tetragonal Ru3 Ta1 Ti2 (#123) was studied in r²SCAN, where its lowest optical phonon at the zone centre (negative if imaginary) equals 95.90 cm⁻¹.
anti-CdI2-type dititanium monoxide was studied in GGA-PBEsol, where its lowest optical phonon at the zone centre (negative if imaginary) equals 163.2 cm⁻¹.
Within GGA-PBEsol, tetragonal Pt8 Zr1 (#139) is found to have a lowest optical phonon at the zone centre (negative if imaginary) of 94.71 cm⁻¹.
rhombohedral ordered GaAs<sub>0.75</sub>Sb<sub>0.25</sub> (#160) was studied in LDA, where its lowest optical phonon at the zone centre (negative if imaginary) equals 41.46 cm⁻¹.
trigonal Cu2 Ir1 (#164) was studied in GGA-PBEsol, where its lowest optical phonon at the zone centre (negative if imaginary) equals 92.96 cm⁻¹, its resistivity from phonons at 300 K (in the basal plane) equals 9.642 μΩ cm, its resistivity from phonons at 300 K (along c) equals 7.733 μΩ cm, its electron-phonon coupling constant λ equals 0.296 and its electrons' mean free path at 300 K equals 10.50 nm.
monoclinic ordered In<sub>0.75</sub>Ga<sub>0.25</sub>As<sub>0.75</sub>Sb<sub>0.25</sub> (#6) (uniaxial strain ε = +1.5% along [001]) was studied in GGA-PBEsol, where its lowest optical phonon at the zone centre (negative if imaginary) equals 31.00 cm⁻¹.
hexagonal Rh1 Sc1 Ti1 (#189) was studied in HSE, where its lowest optical phonon at the zone centre (negative if imaginary) equals 52.67 cm⁻¹.
Within Hartree-Fock+SOC, BaSr2O3 (Immm) is found to have a lowest optical phonon at the zone centre (negative if imaginary) of 87.16 cm⁻¹.
HfSSe (P3m1) (at 1.5 GPa) was studied in rVV10, where its lowest optical phonon at the zone centre (negative if imaginary) equals 23.06 cm⁻¹.
rhombohedral ordered In<sub>0.2</sub>Al<sub>0.8</sub>As<sub>0.2</sub>Sb<sub>0.8</sub> (#160) (uniaxial strain ε = +1.5% along [11-20]) was studied in r²SCAN, where its lowest optical phonon at the zone centre (negative if imaginary) equals 32.04 cm⁻¹.
Within HSE, triclinic ordered ZnSn<sub>0.75</sub>Ge<sub>0.25</sub>N<sub>2</sub> (#1) (pressure: 15 GPa) is found to have a lowest optical phonon at the zone centre (negative if imaginary) of 101.8 cm⁻¹.
Ta3NbN4 (Pmm2) was studied in SevenNet-0 (machine-learned potential), where its lowest optical phonon at the zone centre (negative if imaginary) equals 113.0 cm⁻¹.
orthorhombic Mo2 Si3 Ti1 (#38) (uniaxial strain ε = +1.5% along [010]) was studied in GGA-PBEsol, where its lowest optical phonon at the zone centre (negative if imaginary) equals 99.48 cm⁻¹.
Within MACE-MPA-0+D3(BJ) (machine-learned potential), CdI2-type hafnium(IV) selenide (under +3% shear between [1-100] and [0001]) is found to have a lowest optical phonon at the zone centre (negative if imaginary) of 121.0 cm⁻¹.
Within PET-OMAD-S (machine-learned potential), tetragonal Nb1 P1 Si1 (#129) (under +4.5% shear between [001] and [110]) is found to have a lowest optical phonon at the zone centre (negative if imaginary) of 144.2 cm⁻¹.
monoclinic Cd1 Cu2 S4 Si1 (#7) (lattice fixed to that of Cu<sub>2</sub>ZnSiS<sub>4</sub>) was studied in r²SCAN, where its lowest optical phonon at the zone centre (negative if imaginary) equals 49.35 cm⁻¹.
Within GGA-PBEsol, YScAuAg (F-43m) is found to have a lowest optical phonon at the zone centre (negative if imaginary) of 51.99 cm⁻¹.
Within GGA-PBEsol, monoclinic C1 Cs2 N2 (#12) is found to have a lowest optical phonon at the zone centre (negative if imaginary) of 41.22 cm⁻¹, a mean electronic relative permittivity of 3.253 and a long-wavelength refractive index (mean over directions) of 1.804.
hexagonal Au1 La1 O2 (#194) was studied in r²SCAN, where its lowest optical phonon at the zone centre (negative if imaginary) equals -88.13 cm⁻¹.
wurtzite-kesterite CZSiS (-0.75% isotropic strain within the (001) plane) was studied in r²SCAN, where its lowest optical phonon at the zone centre (negative if imaginary) equals 68.90 cm⁻¹, its mean electronic relative permittivity equals 6.742 and its long-wavelength refractive index (mean over directions) equals 2.597.
Within PET-OMAD-S (machine-learned potential), tetragonal Cu2 Hg1 S4 Ti1 (#121) is found to have a lowest optical phonon at the zone centre (negative if imaginary) of 48.81 cm⁻¹.
GaTaO4 (Cmmm) (+2% uniaxial strain along [100]) was studied in GGA-PBEsol, where its lowest optical phonon at the zone centre (negative if imaginary) equals 112.2 cm⁻¹, its mean lattice thermal conductivity at 300 K equals 15.83 W/(m K) and its mean lattice thermal conductivity at 300 K with a single isotope of each element equals 15.87 W/(m K).
orthorhombic Cu2 Ge1 Hg1 Se2 Te2 (#42) (ε<sub>biax</sub> = +1.6% in the (010) plane, all other strains zero) was studied in r²SCAN, where its lowest optical phonon at the zone centre (negative if imaginary) equals 26.24 cm⁻¹.
Within HISS, Ni2VPO7 (Cm) is found to have a lowest optical phonon at the zone centre (negative if imaginary) of 135.4 cm⁻¹.